Relaxed structures from a DFT study of Ga on Al's site next to Ga on Al's site in Al2O3 (R-3c)

They can include metastable forms, forms that only their symmetry keeps from distorting, and reference structures, such as a clean host or a free molecule. Many lattices were held, and may come from another functional. Learned potentials proposed many of the starting structures, and made any amorphous part.

A supercell with the defect (74 Al, 2 Ga and 114 O atoms, charge +1, net moment 1 μB), relaxed in HSE06:
190
Lattice="4.7596 10.9917 -4.3321 7.1393 -9.6178 -4.3321 -11.8989 -1.374 -4.3321" pbc="T T T"
Al -0.004 -0.008 -11.072
Al -0.003 -2.75 -10.585
Al -2.37 1.378 -10.586
Al 2.352 1.36 -10.607
O 1.449 -0.009 -9.75
O 3.994 1.189 -9.774
O -3.109 -5.384 -9.748
O -0.923 -4.123 -9.747
O -3.113 -2.859 -9.747
O 1.646 -2.868 -9.742
O -0.734 -1.265 -9.749
O 4.029 -1.283 -9.742
O -3.303 0.002 -9.75
O 6.212 0.001 -9.742
O -0.728 1.261 -9.75
O -3.102 2.865 -9.749
O 1.657 2.856 -9.744
O -0.915 4.123 -9.746
O -3.1 5.384 -9.739
Ga 4.758 2.712 -9.01
Al -4.755 -5.496 -8.904
Al -0.005 -5.5 -8.916
Al -2.38 -1.377 -8.907
Al 2.374 -1.381 -8.906
Al 7.137 -1.376 -8.901
Al 0.001 2.745 -8.906
Al -4.744 2.768 -8.897
Al -2.376 6.87 -8.897
Al -4.754 -8.242 -8.426
Al -2.383 -4.12 -8.426
Al 2.378 -4.123 -8.421
Al -4.751 -0.009 -8.415
Al -0.006 -0.006 -8.429
Al 4.753 -0.026 -8.425
Al 9.519 -0.009 -8.425
Al -2.373 4.124 -8.418
Al 2.366 4.136 -8.417
Al -4.759 8.236 -8.42
O 5.582 4.225 -7.724
O -3.841 -9.622 -7.583
O -6.404 -8.358 -7.584
O -1.65 -8.359 -7.576
O -4.03 -6.76 -7.582
O 0.727 -6.763 -7.571
O -6.208 -5.496 -7.578
O -1.461 -5.497 -7.589
O 3.283 -5.501 -7.562
O -4.028 -4.234 -7.581
O 0.73 -4.24 -7.568
O 5.48 -4.236 -7.578
O -6.408 -2.642 -7.577
O -1.652 -2.638 -7.582
O 3.105 -2.64 -7.577
O 7.863 -2.637 -7.579
O -3.838 -1.379 -7.583
O 0.919 -1.377 -7.583
O 5.678 -1.374 -7.574
O 10.44 -1.376 -7.579
O -6.412 -0.107 -7.594
O -1.654 -0.114 -7.586
O 3.106 -0.114 -7.579
O 7.87 -0.113 -7.581
O -4.034 1.486 -7.586
O 0.717 1.482 -7.586
O 5.512 1.49 -7.583
O 10.25 1.48 -7.584
O -6.22 2.745 -7.591
O -1.459 2.748 -7.58
O 8.078 2.749 -7.587
O 3.282 2.756 -7.568
O -4.033 4.011 -7.582
O 0.725 4.011 -7.578
O -6.409 5.607 -7.577
O -1.65 5.605 -7.575
O 3.114 5.617 -7.577
O -3.837 6.865 -7.574
O 0.921 6.869 -7.577
O -6.411 8.128 -7.579
O -1.648 8.126 -7.579
O -4.037 9.722 -7.592
Al 2.391 -6.908 -6.784
Al -2.387 9.599 -6.752
Al -7.118 -6.867 -6.73
Al -2.392 -6.871 -6.746
Al -4.757 -2.751 -6.735
Al -0.004 -2.741 -6.739
Al 4.753 -2.75 -6.734
Al 9.514 -2.747 -6.738
Al -7.141 1.37 -6.738
Al -2.38 1.371 -6.745
Al 2.34 1.35 -6.742
Al 7.162 1.37 -6.743
Al -4.76 5.495 -6.733
Al -0.003 5.496 -6.735
Al 4.739 5.595 -6.699
Al 2.398 -9.648 -6.273
Al -4.757 -5.491 -6.254
Al -0.025 -5.474 -6.282
Al 4.771 -5.489 -6.263
Al -2.381 -1.376 -6.261
Al 2.377 -1.381 -6.255
Al 7.136 -1.375 -6.254
Al -9.521 2.748 -6.255
Al -4.76 2.744 -6.255
Al -0.006 2.751 -6.257
Al -2.382 6.859 -6.251
Al 2.359 6.88 -6.254
Al -7.145 -1.38 -6.244
Al 7.159 6.879 -6.242
Ga 4.695 2.672 -6.137
O 4.041 -9.734 -5.42
O 1.73 -8.128 -5.443
O 6.421 -8.135 -5.42
O 3.867 -6.872 -5.428
O -0.947 -6.824 -5.427
O -3.113 -5.603 -5.411
O 1.616 -5.611 -5.361
O 6.416 -5.608 -5.417
O -5.487 -4.009 -5.412
O -0.731 -4.004 -5.414
O 4.023 -4.019 -5.41
O -8.06 -2.753 -5.406
O 1.456 -2.75 -5.412
O 6.214 -2.751 -5.412
O -3.304 -2.746 -5.415
O -10.251 -1.489 -5.416
O -5.491 -1.485 -5.416
O -0.733 -1.487 -5.417
O 4.027 -1.502 -5.408
O -7.868 0.111 -5.416
O -3.109 0.109 -5.426
O 1.627 0.098 -5.419
O 6.403 0.123 -5.415
O 3.778 1.275 -5.377
O -10.436 1.372 -5.418
O -5.683 1.372 -5.416
O -0.925 1.375 -5.418
O -7.868 2.632 -5.418
O -3.112 2.636 -5.416
O 1.654 2.631 -5.419
O 6.449 2.671 -5.446
O -5.492 4.226 -5.412
O -0.729 4.233 -5.412
O 4.022 4.286 -5.427
O -3.306 5.485 -5.408
O 1.453 5.499 -5.413
O 6.215 5.502 -5.424
O -0.732 6.757 -5.41
O 4.02 6.779 -5.405
O 1.646 8.359 -5.412
O 6.414 8.355 -5.405
O 3.839 9.618 -5.416
Al 4.795 -8.267 -4.578
Al -2.382 -4.115 -4.573
Al -9.521 -0.008 -4.579
Al -4.756 -0.004 -4.584
Al -0.01 -0.003 -4.575
Al -2.378 4.116 -4.576
Al 2.357 4.126 -4.565
Al 4.761 8.257 -4.564
Al 2.386 -4.087 -4.539
Al 4.764 -0.043 -4.544
Al 2.523 -6.858 -4.131
Al -4.76 -2.752 -4.092
Al 4.767 -2.76 -4.086
Al -0.006 -2.733 -4.094
Al -7.143 1.366 -4.095
Al -2.371 1.37 -4.103
Al 2.364 1.354 -4.074
Al -0.008 5.499 -4.088
Al 4.759 5.506 -4.065
O 3.141 -5.367 -3.253
O -1.457 -0.001 -3.254
O -4.019 1.247 -3.271
O -1.653 2.86 -3.254
O 3.114 2.857 -3.266
O 0.929 -4.085 -3.233
O -1.652 -2.858 -3.248
O 3.117 -2.856 -3.238
O -4.028 -1.268 -3.249
O 0.728 -1.26 -3.247
O -6.218 -0.002 -3.244
O 3.299 -0.012 -3.229
O 0.723 1.262 -3.249
O 0.92 4.122 -3.25
O 3.106 5.383 -3.248
Al -2.371 -1.374 -2.409
Al 2.376 -1.375 -2.396
Al -0.001 2.747 -2.408
Al 0.004 -0.004 -1.929
